According to GFN1-xTB (tight binding), MoWS4 (Pmmn, orthorhombic) (remark: doubtful: it relaxed to a cell whose proportions differ from the given one's by over 8%) has an E − E(P-6m2 order, 0% unlike pairs) of 4.111 meV per atom.

According to PBEsol, Li2MgSiS2Se2 (Pm, monoclinic) (Pm order with 58% unlike pairs) has an electron band mass of 0.31 m₀.

According to PET-OMat-S (machine-learned potential), VTaGe (Imma, orthorhombic) (-0.8% uniaxial strain along [100]) has a strain energy per atom of 0.554 meV per atom and an applied uniaxial stress (σ > 0 for tension) of -1.392 GPa.

According to MACE-MPA-0 (machine-learned potential), Cd2Au2La (I4/mmm, tetragonal) (remark: without LO-TO splitting) has an ω_max(Γ) of 133 cm⁻¹.